| Compound | Symmetry | System | Theory | Remark | Surface energy γ [J/m2] |
|---|---|---|---|---|---|
| SiSe | Pnma, No. 62 | (100) surface | r2SCAN+rVV10 | - | 0.18 |
| lanthanum yttrium germanide (LaY<sub>2</sub>Ge<sub>4</sub>) | Immm, No. 71 | (114) surface | r2SCAN | - | 0.87 |
| GeO<sub>2</sub> | Fdd2, No. 43 | (111) surface | r2SCAN | perhaps lowered by a distortion | 0.24 |
| Tl<sub>8</sub>S<sub>3</sub>Cl<sub>2</sub> | C2/m, No. 12 | (40-1) surface | r2SCAN+rVV10 | - | 0.29 |
| TlSe-type TlInTe<sub>2</sub> | - | (110) surface | r2SCAN | - | 0.16 |
| LaCuTeS | P2<sub>1</sub>/c, No. 14 | (110) surface | r2SCAN+rVV10 | - | 0.75 |
| Ta13W3 | Amm2 | (111) surface | r2SCAN | - | 2.74 |
| barium calcium phosphide (BaCa<sub>2</sub>P<sub>2</sub>) | P-3m1, No. 164 | (10-12) surface | r2SCAN+rVV10 | - | 0.73 |